First-principles data

formula & space group & method & bulk modulus [GPa] \\
\hline
PtAsBr & P3m1 & PBE+D3(BJ) & 38 \\